Calculated properties

According to DFT (r2SCAN), SrPdAgSi2 (I-4m2, tetragonal) has an average volume of strontium atoms by Bader partitioning of 17.6 Å^3, an average volume of palladium atoms by Bader partitioning of 21.0 Å^3, an average volume of silver atoms by Bader partitioning of 19.8 Å^3 and an average volume of silicon atoms by Bader partitioning of 18.8 Å^3.
At the DFT (r2SCAN) level, Pd6CuAg (P4/mmm, tetragonal) shows an E_form of -0.04 eV per atom.
According to r2SCAN+rVV10, SnSb4Se7 (P-3m1, trigonal) has an electron effective mass m* of 0.20 m_e.
According to DFT (r2SCAN), V2Pd4Au3 (C2/m, monoclinic) has a product of resistivity and electron mean free path along the least favourable axis of 31.3 ×10⁻¹⁶ Ω m².
According to DFT (r2SCAN), Tl4Mo5O17 (P-1, triclinic) has an occupation n_2p per O atom of 4.7 and an occupied O 2p band centre relative to the VBM of -2.73 eV.
According to DFT (r2SCAN), Cu7AgAu4 (C2/m, monoclinic) has a reflectance at 450 nm of 55 %, a reflectance at 550 nm of 65 %, a reflectance at 633 nm of 71 % and a reflectance at 650 nm of 73 %.
According to hybrid DFT (HSE06), Na5CeS4 (Immm, orthorhombic) has a calculated E_g^dir of 3.37 eV.
According to DFT (r2SCAN), Pd2Pt7CuSb2 (Cmmm, orthorhombic) has a density of states at the Fermi level with spin-orbit coupling of 0.58 per eV per atom.
At the r2SCAN with spin–orbit coupling level, C18H15Cl3O2 (P-1, triclinic) shows a valence-band spin splitting of 0.00 meV, a valence-band linear Rashba/Dresselhaus spin-splitting coefficient of 0.00 eV Å, a conduction-band spin splitting of 0.00 meV and a SOC-induced spin-splitting parameter α (conduction band) of 0.00 eV Å.
According to r2SCAN+rVV10, Sr2ScO3Br (P4/nmm, tetragonal) has a single-crystal elastic constant C11 of 156 GPa, a single-crystal elastic constant C12 of 68.7 GPa, a single-crystal elastic constant C13 of 34.5 GPa, a single-crystal elastic constant C33 of 63.9 GPa, a single-crystal elastic constant C44 of 40.8 GPa and a single-crystal elastic constant C66 of 72.8 GPa.
According to DFT (r2SCAN), Sr6ScGa(BO3)6 (R-3, rhombohedral) has a main component V_zz of the EFG tensor at B of 2.70 ×10²¹ V/m², an EFG asymmetry (B) of 0.18, a magnitude of the B quadrupole coupling constant of 2.65 MHz and a highest pure quadrupole resonance frequency of boron of 1.33 MHz.
According to DFT (r2SCAN), CrZnAl2 (I4/mmm, tetragonal) has a real part of the dielectric constant at a wavelength of 633 nm of 13 and an Im(ε) at 633 nm of 27.